DFT results

Ni8MgMn3Sn4 (space group Pm-3m, #221) / DFT-PBEsol (remark: doubtful: it includes the strain energy of another functional's geometry) / mixing enthalpy with respect to Fm-3m Ni2MnSn and Fm-3m Ni2MgSn: -0.220 meV per atom